Computed values

With HSEsol, we obtain for tetragonal BaCa4Cd in P4/mmm, no. 123 (biaxial ε_∥ = +3%, (001) plane) (remark: without LO-TO splitting) a maximum zone-center phonon frequency (no LO-TO splitting) of 174 cm^-1.